{"compound": "Zr3Au3Cu2", "space_group": "P-62m", "method": "DFT (r2SCAN)", "length of lattice vector a [Å]": 6.905, "cell length c [Å]": 3.486, "mass density [g/cm3]": 11.44, "mean nearest-neighbour (NN) spacing [Å]": 2.678, "minimum distance between any two atoms [Å]": 2.644}